Calculated properties

Formula, Case, Functional, Remark, Equilibrium charge state at E_F = E_VBM of Si [e], Charge state of lowest formation energy at the Si conduction band minimum [e]
O dangling bond (backed by one Si) near the interface of SiO2 on Si(001) under 1.5% biaxial tension, "d_int = 5.4 Å (in a-SiO2, from interface #1)", HISS, one site in one model; shallow levels aren't counted, 0.00, -1